{"compound": "La4Pb3", "space_group": "I-43d", "system": "(211) surface", "method": "r2SCAN meta-GGA", "specific surface energy [J m⁻²]": 0.90}